Simulation summary

[LAK on r2SCAN geometries] InGaZnO₄ (amorphous, low density, 5.24 g/cm³), O atom (bonded to 2 In, 1 Ga and 1 Zn; 3.85 Å from the defect) at an O vacancy (charge +2; the missing O was bonded to 1 In, 1 Ga and 1 Zn; nearest metals In at 2.5 Å, Zn at 2.7 Å, Ga at 2.8 Å, Zn at 3.0 Å and In at 3.1 Å) (remark: such values missed their lab check; a learned potential made the glass; the sign means little, as η is near 1): ¹⁷O quadrupole coupling constant (C_Q) = 2.43 MHz